We ran HSE06 on r²SCAN geometries on an H atom (neighbours Zn at 1.80 Å (which has 3 O), In at 1.87 Å (4 O); nearest O at 2.79 and 2.91 Å) at an O vacancy holding one H (charge 0; as H on metal; the missing O was bonded to 2 In and 1 Zn; nearest metals Zn at 1.9 Å, In at 2.2 Å, In at 2.2 Å, In at 3.2 Å and Zn at 3.2 Å) in low-density amorphous structure of InGaZnO4 at 5.53 grams per cubic centimetre (remark: not checked against measurements; a learned potential made the glass; it may ionize in a larger cell; this form is never the stable one in HSE06) and found that its ¹H isotropic hyperfine coupling constant is 34 MHz, its principal hyperfine parameter Aii of ¹H (smallest in magnitude) is 29.3 MHz, its ¹H hyperfine coupling tensor principal component (intermediate in magnitude) is 29.9 MHz and its largest-magnitude principal value of the ¹H hyperfine tensor is 42.7 MHz.

We ran LAK on r²SCAN geometries on an H atom (neighbours Zn at 1.79 Å (which has 4 O), Zn at 1.90 Å (3 O), Zn at 2.21 Å (4 O); nearest O at 2.42 and 2.47 Å) with the most spin in its sphere at interstitial H (charge 0; as H on metal; nearest metals Zn at 1.8 Å, Zn at 1.9 Å, Zn at 2.2 Å, Zn at 2.6 Å and Zn at 2.8 Å) in amorphous Ga-Zn-O with Ga:Zn = 1:1 (remark: a learned potential made the glass; the structure isn't a minimum in HSE06; this form is never the stable one in HSE06) and found that its ¹H isotropic hyperfine coupling constant is 702 MHz, its principal hyperfine parameter Aii of ¹H (smallest in magnitude) is 700 MHz, its ¹H hyperfine coupling tensor principal component (intermediate in magnitude) is 701 MHz and its largest-magnitude principal value of the ¹H hyperfine tensor is 704 MHz.

We ran LAK on r²SCAN geometries on an H atom (neighbours Ga at 1.66 Å (which has 4 O), Zn at 1.78 Å (3 O); nearest O at 2.56 and 2.65 Å) at an O vacancy holding one H (charge 0; as H on metal; the missing O was bonded to 2 Ga and 1 Zn; nearest metals Zn at 1.9 Å, Ga at 2.0 Å, Ga at 2.0 Å, Zn at 2.5 Å and Ga at 3.3 Å) in amorphous Ga-Zn-O with Ga:Zn = 1:2 (remark: not checked against measurements; a learned potential made the glass; it may ionize in a larger cell; this form is never the stable one in HSE06) and found that its ¹H isotropic hyperfine coupling constant is 52.5 MHz, its principal hyperfine parameter Aii of ¹H (smallest in magnitude) is 44.3 MHz, its ¹H hyperfine coupling tensor principal component (intermediate in magnitude) is 47.3 MHz and its largest-magnitude principal value of the ¹H hyperfine tensor is 65.8 MHz.

When an H atom (neighbours Ga at 1.59 Å (which has 3 O); nearest O at 2.50 and 2.60 Å) at an O vacancy holding one H (charge 0; as H on metal; the missing O was bonded to 1 In, 1 Ga and 2 Zn; nearest metals In at 1.7 Å, In at 2.2 Å, In at 2.3 Å, Zn at 2.9 Å and Ga at 3.4 Å) in a-InGaZnO (In:Ga:Zn = 4:2:3) is calculated with r2SCAN meta-GGA (remark: not checked against measurements; a learned potential made the glass; this form is never the stable one in HSE06), the ¹H isotropic hyperfine coupling constant is 6.9 MHz, the principal hyperfine parameter Aii of ¹H (smallest in magnitude) is 5.7 MHz, the ¹H hyperfine coupling tensor principal component (intermediate in magnitude) is 6.3 MHz and the largest-magnitude principal value of the ¹H hyperfine tensor is 8.7 MHz.

When an H atom (neighbours Zn at 1.85 Å (which has 4 O); nearest O at 2.33 and 2.50 Å) with the most spin in its sphere at interstitial H (charge 0; as H on metal; nearest metals Zn at 1.9 Å, Zn at 2.5 Å, Ga at 2.5 Å, Zn at 2.7 Å and Ga at 3.0 Å) in a-InGaZnO (In:Ga:Zn = 1:3:2) is calculated with r2SCAN meta-GGA (remark: a learned potential made the glass; the structure isn't a minimum in HSE06; this form is never the stable one in HSE06), the ¹H isotropic hyperfine coupling constant is 1090 MHz, the principal hyperfine parameter Aii of ¹H (smallest in magnitude) is 1087 MHz, the ¹H hyperfine coupling tensor principal component (intermediate in magnitude) is 1090 MHz and the largest-magnitude principal value of the ¹H hyperfine tensor is 1093 MHz.

When an H atom (neighbours Zn at 1.73 Å (which has 4 O); nearest O at 2.21 and 2.54 Å) at interstitial H (charge 0; as H on metal; nearest metals Zn at 1.7 Å, In at 2.7 Å, In at 2.7 Å, In at 2.8 Å and In at 3.0 Å) in a-InGaZnO (In:Ga:Zn = 4:1:1) is calculated with r2SCAN meta-GGA (remark: a learned potential made the glass; this form is never the stable one in HSE06), the ¹H isotropic hyperfine coupling constant is 844 MHz, the principal hyperfine parameter Aii of ¹H (smallest in magnitude) is 843 MHz, the ¹H hyperfine coupling tensor principal component (intermediate in magnitude) is 844 MHz and the largest-magnitude principal value of the ¹H hyperfine tensor is 844 MHz.

When an H atom (neighbours Zn at 1.74 Å (which has 4 O), Zn at 2.23 Å (4 O); nearest O at 2.25 and 2.30 Å) with the most spin in its sphere at interstitial H (charge 0; as H on metal; nearest metals Zn at 1.7 Å, Zn at 2.2 Å, Zn at 2.6 Å, In at 2.6 Å and Zn at 2.6 Å) in amorphous In-Zn-O with In:Zn = 1:5 is calculated with r2SCAN meta-GGA (remark: a learned potential made the glass; this form is never the stable one in HSE06), the ¹H isotropic hyperfine coupling constant is 908 MHz, the principal hyperfine parameter Aii of ¹H (smallest in magnitude) is 906 MHz, the ¹H hyperfine coupling tensor principal component (intermediate in magnitude) is 908 MHz and the largest-magnitude principal value of the ¹H hyperfine tensor is 909 MHz.

When an H atom (neighbours Ga at 1.62 Å (which has 3 O), Ga at 1.81 Å (4 O); nearest O at 2.55 and 2.64 Å; H at 2.25 Å) at an O vacancy holding two H (charge +1; as two H on metals; the missing O was bonded to 3 Ga and 1 Zn; nearest metals Ga at 1.8 Å, Ga at 2.0 Å, Ga at 2.4 Å, Zn at 2.5 Å and Ga at 3.5 Å) in a-InGaZnO (In:Ga:Zn = 1:4:1) is calculated with r2SCAN meta-GGA (remark: a learned potential made the glass; the structure isn't a minimum in HSE06; this form is never the stable one in HSE06), the ¹H isotropic hyperfine coupling constant is 27.4 MHz, the principal hyperfine parameter Aii of ¹H (smallest in magnitude) is 22.9 MHz, the ¹H hyperfine coupling tensor principal component (intermediate in magnitude) is 23.8 MHz and the largest-magnitude principal value of the ¹H hyperfine tensor is 35.3 MHz.

We ran HSE06 on r²SCAN geometries on an H atom (neighbours Zn at 1.79 Å (which has 5 O); nearest O at 2.39 and 2.60 Å) with the most spin in its sphere at interstitial H (charge 0; as H on metal; nearest metals Zn at 1.8 Å, Ga at 2.8 Å, Zn at 2.9 Å, Zn at 3.0 Å and Zn at 3.2 Å) in a-InGaZnO (In:Ga:Zn = 1:3:6) (remark: a learned potential made the glass; the structure isn't a minimum in HSE06; this form is never the stable one in HSE06) and found that its ¹H isotropic hyperfine coupling constant is 1200 MHz, its principal hyperfine parameter Aii of ¹H (smallest in magnitude) is 1197 MHz, its ¹H hyperfine coupling tensor principal component (intermediate in magnitude) is 1199 MHz and its largest-magnitude principal value of the ¹H hyperfine tensor is 1203 MHz.

When an H atom (neighbours Ga at 1.61 Å (which has 4 O), Ga at 1.76 Å (3 O); nearest O at 2.55 and 2.56 Å) at an O vacancy holding one H (charge 0; as H on metal; the missing O was bonded to 3 Ga; nearest metals Ga at 1.7 Å, Ga at 1.8 Å, Ga at 2.1 Å, Ga at 3.4 Å and Ga at 3.4 Å) in amorphous Ga2O3 (a-Ga2O3) is calculated with r2SCAN meta-GGA (remark: not checked against measurements; a learned potential made the glass; this form is never the stable one in HSE06), the ¹H isotropic hyperfine coupling constant is 124 MHz, the principal hyperfine parameter Aii of ¹H (smallest in magnitude) is 116 MHz, the ¹H hyperfine coupling tensor principal component (intermediate in magnitude) is 119 MHz and the largest-magnitude principal value of the ¹H hyperfine tensor is 137 MHz.

When an H atom (neighbours Zn at 1.71 Å (which has 3 O), Zn at 1.72 Å (3 O); nearest O at 2.60 and 2.62 Å) at an O vacancy holding one H (charge 0; as H on metal; the missing O was bonded to 1 Ga and 3 Zn; nearest metals Ga at 1.7 Å, Zn at 2.0 Å, Zn at 2.0 Å, Zn at 2.2 Å and Zn at 3.1 Å) in amorphous Ga-Zn-O with Ga:Zn = 1:5 is calculated with HSE06 on r²SCAN geometries (remark: not checked against measurements; a learned potential made the glass; this form is never the stable one in HSE06), the ¹H isotropic hyperfine coupling constant is 76.2 MHz, the principal hyperfine parameter Aii of ¹H (smallest in magnitude) is 72.5 MHz, the ¹H hyperfine coupling tensor principal component (intermediate in magnitude) is 72.7 MHz and the largest-magnitude principal value of the ¹H hyperfine tensor is 83.4 MHz.

We ran r2SCAN meta-GGA on an H atom (neighbours Zn at 1.72 Å (which has 3 O), In at 2.10 Å (5 O); nearest O at 2.60 and 2.63 Å; H at 1.74 Å) with the most spin in its sphere at an O vacancy holding two H (charge +1; as two H on metals; the missing O was bonded to 4 In and 1 Zn; nearest metals Zn at 1.9 Å, In at 2.4 Å, In at 2.6 Å, In at 2.8 Å and In at 2.8 Å) in amorphous In-Zn-O with In:Zn = 5:1 (remark: a learned potential made the glass; the structure isn't a minimum in HSE06; this form is never the stable one in HSE06) and found that its ¹H isotropic hyperfine coupling constant is 612 MHz, its principal hyperfine parameter Aii of ¹H (smallest in magnitude) is 609 MHz, its ¹H hyperfine coupling tensor principal component (intermediate in magnitude) is 611 MHz and its largest-magnitude principal value of the ¹H hyperfine tensor is 615 MHz.